{"formula": "4H-SiC", "sg": "P6₃mc", "case": "B_C center, 4H, C(k) site, neutral charge state, 1 unpaired electron, defect concentration 1 × 10²⁰ cm⁻³, directionally averaged", "xc": "PBEsol (partly with r2SCAN force constants) + T-matrix and Boltzmann transport", "remark": "the same calculation in r2SCAN missed its lab check; leaves out scattering by the defect's spin or reorientation; rough, as its electronic state depends on the k-points; the force constants are rough; sensitive to a small gap between the defect's levels", "lattice thermal conductivity (T = 300 K, boundary mean free path Λb = 20 nm) [W/m·K]": 26.3, "lattice thermal conductivity (T = 300 K, boundary mean free path Λb = 100 nm) [W/m·K]": 60.6, "lattice thermal conductivity (T = 300 K, boundary mean free path Λb = 1000 nm) [W/m·K]": 121}